DFT results

Formula	Symmetry	Case	Method	Remark	log₁₀ D (D in m²/s) at 100 °C	log₁₀ D (D in m²/s) at 400 °C	log₁₀ D (D in m²/s) at 800 °C	Diffusion E_a (local Arrhenius slope, 400 °C) [eV]	log₁₀[D₀/(m² s⁻¹)] at 400 °C
TaSi2	P6_222	C_i diffusion, in the (001) plane, where transport is slowest	r²SCAN + harmonic transition-state theory	not checked against measurements; most of the impurity would be trapped at vacancies, so a measured diffusivity would be lower	-17.1	-12.2	-9.9	0.83	-6.0
TaN	P-62m	S_i diffusion, in its stable configuration S displaces N and occupies its site, along [001], where diffusion is fastest	PBEsol + harmonic transition-state theory on rescaled r²SCAN geometries and vibrations	not checked against measurements; the small cell strains the interstitial, raising its energy; the small cell strains the saddle, raising its energy; one saddle of the network is mostly a move of host atoms, with an assumed prefactor; a lower path may have been missed; most of the impurity would be trapped at vacancies, so a measured diffusivity would be lower	-65.5	-39.6	-27.5	4.31	-7.3
Ti2N	P4_2/mnm	Ar_i diffusion, in the (001) plane, where transport is slowest	PBEsol + harmonic transition-state theory on rescaled r²SCAN geometries and vibrations	not checked against measurements; one saddle of the network is mostly a move of host atoms, with an assumed prefactor; in at least one functional the barrier is too small to resolve; rough, as the barrier is comparable to kT	-42.5	-26.5	-19.1	2.66	-6.6
Ti2CN	I4_1/amd	O_i diffusion, in its stable configuration O displaces N and occupies its site, along [001], where diffusion is fastest	PBEsol + harmonic transition-state theory on rescaled r²SCAN geometries and vibrations	not checked against measurements; the lowest interstitial has a host atom off its site, which may take a high barrier to reach; in the undisturbed crystal it would dissolve less, bind to vacancies much more strongly and perhaps move faster; most of the impurity would be trapped at vacancies, so a measured diffusivity would be lower; reaching this path from the most stable site may cost more	-36.0	-23.3	-17.4	2.11	-7.5
Nb2N	P-31m	Cl_i diffusion, resting configuration: Cl substituting for N, displaced N atom pushed off its site, minimum-diffusivity direction [001]	PBEsol + harmonic transition-state theory on rescaled r²SCAN geometries and vibrations	not checked against measurements; the lowest interstitial has a host atom off its site, which may take a high barrier to reach; in the undisturbed crystal it would dissolve less, bind to vacancies more strongly and perhaps move faster; the small cell strains the saddle, raising its energy; most of the impurity would be trapped at vacancies, so a measured diffusivity would be lower; reaching this path from the most stable site may cost more	-48.3	-29.7	-21.1	3.08	-6.7
Co	Fm-3m	Br_i diffusion, FM, Br replaces a lattice Co atom along the path, pushing it out	PBEsol + harmonic transition-state theory on rescaled RPBE geometries and vibrations	not checked against measurements; the small cell strains the interstitial, raising its energy; the small cell strains the saddle, raising its energy; one saddle of the network is mostly a move of host atoms, with an assumed prefactor; most of the impurity would be trapped at vacancies, so a measured diffusivity would be lower	-17.8	-12.7	-10.5	0.81	-6.6
Ta	P4_2/mnm	S_i diffusion, in the (001) plane, where transport is slowest	r²SCAN + harmonic transition-state theory	not checked against measurements	-21.5	-14.5	-11.3	1.16	-5.8
Mo2C	Pbcn	S_i diffusion, in its stable configuration S displaces C and occupies its site, along [001], where diffusion is fastest	PBEsol + harmonic transition-state theory on rescaled r²SCAN geometries and vibrations	not checked against measurements; the lowest interstitial has a host atom off its site, which may take a high barrier to reach; in the undisturbed crystal it would dissolve less, bind to vacancies more strongly and perhaps move faster; one saddle of the network is mostly a move of host atoms, with an assumed prefactor; most of the impurity would be trapped at vacancies, so a measured diffusivity would be lower; reaching this path from the most stable site may cost more	-23.9	-16.3	-12.8	1.26	-6.9
TiSi2	Cmcm	N_i diffusion, along [001], the fastest diffusion direction	r²SCAN+rVV10 + harmonic transition-state theory on rescaled r²SCAN geometries and vibrations	not checked against measurements; an unconverged hop may be higher	-20.8	-14.2	-11.1	1.11	-5.9